DFT results

ZrFe2O3F4 (Pmna, orthorhombic) | GGA-PBE | maximum local moment m_max 2.85 μ_B | magnetization 0.00 T | spin polarization ratio at the Fermi energy (absolute value) 0.0 % | energetic preference for ferromagnetism over the lowest-lying alternative ordering -567 meV per magnetic atom
Pt6Ir2Co21 (C2/m, monoclinic) | r²SCAN (remark: the magnetic order is undecided) | maximum local moment m_max 2.11 μ_B | magnetization 1.48 T | spin polarization ratio at the Fermi energy (absolute value) 69 %
Pd2NiLi (I4/mmm, tetragonal) | r²SCAN | maximum local moment m_max 1.03 μ_B | magnetization 0.30 T | spin polarization ratio at the Fermi energy (absolute value) 55 % | energetic preference for ferromagnetism over the lowest-lying alternative ordering 42 meV per magnetic atom
CrCoLi2O4 (R-3m, rhombohedral) | PBE+U | maximum local moment m_max 2.41 μ_B | magnetization 0.00 T | energetic preference for ferromagnetism over the lowest-lying alternative ordering -61 meV per magnetic atom
CuMn (Pmna, orthorhombic) | r²SCAN | maximum local moment m_max 3.75 μ_B | magnetization 0.00 T | spin polarization ratio at the Fermi energy (absolute value) 0.0 % | energetic preference for ferromagnetism over the lowest-lying alternative ordering -269.4 meV per magnetic atom
K2NaTiF6 (Fm-3m) | r²SCAN (remark: the magnetic order is undecided) | maximum local moment m_max 0.70 μ_B | magnetization 0.08 T | energetic preference for ferromagnetism over the lowest-lying alternative ordering 0.0 meV per magnetic atom
Ti2KF7 (Amm2, orthorhombic) | r2SCAN+U | maximum local moment m_max 0.70 μ_B | magnetization 0.00 T | energetic preference for ferromagnetism over the lowest-lying alternative ordering -22 meV per magnetic atom
Fe4SrBaO8 (P312, trigonal) | r2SCAN+U | maximum local moment m_max 3.64 μ_B | magnetization 0.00 T | energetic preference for ferromagnetism over the lowest-lying alternative ordering -360 meV per magnetic atom